We ran optB88-vdW on the (010) surface plane of TlHClBr in Cm, #8 (t_film = 15.0 Å) and found that its electron affinity is 2.53 eV. We ran DFT (r2SCAN) on a substitutional Fe impurity at the Ru site (Fe_Ru) (next to 8 Al) in TiTa2Ru5Al2 in P4/mmm, #123 (with 20% iron) and found that its density of states within about 0.4 eV of the Fermi level is 0.461 states/eV per atom. We ran PBEsol+SOC on ordered Ta1.5Nb0.5MnRu3 in I4mm, #107 and found that its density of states within about 0.4 eV of the Fermi level is 0.682 states/eV per atom, its largest spin moment on one atom is 3.556 μB, its largest orbital moment on one atom, in size is 0.028 μB and its energy of mixing from Ta2MnRu3 and Nb2MnRu3 in the P4/mmm structure is -0.103 meV/atom. When WMoS3Te in Pm is calculated with rev-vdW-DF2, the mean electron effective mass is 0.66 electron masses. We ran DFT (r2SCAN) on Au2SnBi in P-6m2, #187 and found that its lattice constant a is 4.490 Å, its lattice constant c is 5.613 Å, its density is 12.23 g/cm³, its mean distance to the nearest neighbour is 2.847 Å and its shortest distance between two atoms is 2.747 Å. We ran PBEsol+U on a neutral O vacancy defect (Vac_O) in H4FeO2Br2 in C2/m, #12 (calculated in a cell of 36 atoms) and found that its net spin moment of the cell is 16 μB and its largest spin moment on one atom is 3.738 μB. We ran PET-OMat-S (machine-learned potential) on Pd3Ni4 in R3m, #160 (remark: without LO-TO splitting) and found that its highest zone-center phonon frequency is 276 cm⁻¹. We ran PET-OMat-S (machine-learned potential) on Fe substituting for Ge in A15 Nb3Ge in Pm-3n (1 in 8) and found that its substitution energy is 1.28 eV. We ran DFT (r2SCAN) on the (100) surface plane of SnPtO4 in Cmmm, #65 (t_film = 6.5 Å) and found that its electron affinity is 6.16 eV. We ran r2SCAN+rVV10 on I substituting for S (next to 1 Hf and 2 Sn) in HfSn3S2Se6 in Pm (1 in 4) and found that its substitution energy is -0.03 eV. When neutral As on the Ni site (As_Ni) (4-fold site) in La2PdNi3As4 in P-4m2, #115 (30-atom host supercell, chemical potentials taken from the elemental phases) is calculated with r2SCAN+rVV10 (remark: doubtful: it includes the strain energy of another functional's geometry), the formation energy is 0.85 eV. We ran DFT-PBEsol on Sb substituting for Bi in Ba2In2Bi2P in C2/m (1 in 8) and found that its density of states within about 0.4 eV of the Fermi level is 0.318 states/eV per atom.